First-principles data

K3CuAg2As2 (C2/m, monoclinic), gap: HSE06, wavelength: 589, thickness: 500 by an independent-particle absorption spectrum (r²SCAN, shifted to HSE06's gap) -> calculated height of the onset of absorption above the band gap 0.10 eV, refractive index at 589 nm 3.42, birefringence at 589 nm 0.540
half-Heusler ScNiBi by HSE06 -> calculated least direct gap 1.33 eV
InSb2Se4Br (C2/m, monoclinic) by r²SCAN+rVV10 -> hole mass in the heaviest direction 1.99 mₑ, holes' distance to the next band at their edge 0.39 eV, electrons' least distance to the next band, among the states near their edge 0.16 eV, holes' least distance to the next band, among the states near their edge 0.08 eV, mean hole mass within the layers 0.64 mₑ
Cs6OTe2 (Fm-3m, cubic) by the learned potential PET-MAD, at its own relaxed structure and not DFT's -> volume, as a learned potential alone relaxes it 42.15 Å³ per atom, formation energy, as a learned potential alone relaxes it -1.255 eV per atom, energy above rivals, as a learned potential alone relaxes it -39 meV per atom
PdPt2 (P63/mmc, hexagonal) by r2SCAN -> net magnetic moment 0.00 μB per atom
Na7InS3 (P-3m1, trigonal) by r²SCAN+rVV10 -> least plasma energy over polarisations 0.00 eV, share of sunlight that a flat surface absorbs 73 %, plasmonic quality −ε1/ε2 at 633 nm 0.00, reflectance at 633 nm 34 %, transmittance of daylight through a film 10 nm thick 76 %, contrast of the reflectance between polarisations at 633 nm 14 points
Cu2CoRhO4 (C2/m, monoclinic) by PBEsol, of the electrons alone -> refractive index 3.818, birefringence 0.155
AgMgF5 (C2/c) by an independent-particle absorption spectrum (r²SCAN, shifted to HSE06's gap) -> birefringence at 589 nm 0.484, refractive index at 589 nm 1.80, calculated height of the onset of absorption above the band gap 0.10 eV
Y2Ag (I4/mcm, tetragonal) by r²SCAN+rVV10 -> net magnetic moment 0.41 μB per atom
FeIr3 (P4/mmm, tetragonal) by r2SCAN -> root-mean-square Fermi velocity 4.52 10⁵ m/s
CaZrB4 (P6/mmm, hexagonal) by r2SCAN -> phonon-limited resistivity at 300 K along the best direction in r2SCAN 14.80 μΩ cm, ratio of the highest to the lowest resistivity by direction in r2SCAN 1.53, phonon-limited resistivity at 77 K by Ziman's formula in r2SCAN 0.75 μΩ cm, rise of the phonon-limited resistivity with temperature at 300 K in r2SCAN 0.539 % per K, Drude lifetime of the electrons at 300 K in r2SCAN 15.8 fs, plasma energy in r2SCAN 4.30 eV
LiSi2P5 (C2/m, monoclinic), temperature: 300 by Boltzmann equation in r²SCAN+rVV10 -> mean lattice thermal conductivity at 300 K by the Boltzmann equation in r2SCAN 5.12 W/(m K)
LaBr4O2(ClO2) (P1) by derived from perturbation theory for the dielectric response (r²SCAN) -> birefringence within the layers 0.346
Sc2Fe3Si5 (P4/mnc, tetragonal) by r²SCAN, for the best-conducting or the mean polarisation (remark: above a zero of ε1 at 0.60 eV that is too damped to count) -> energy of the lowest plasmon for the best-conducting or the mean polarisation 19.74 eV
Ba3GeS5 (Pnma, orthorhombic) by r²SCAN+rVV10 with independent particles and HSE06's gap -> electronic permittivity by independent particles 4.99, Abbe number 17.3, spread of the onset of absorption between polarisations 0.39 eV, limiting solar efficiency of a film 500 nm thick 1.9 %, absorption coefficient at 589 nm 0.00 per μm
SnTaSe2 (P-6m2) by r2SCAN -> net magnetic moment 0.00 μB per atom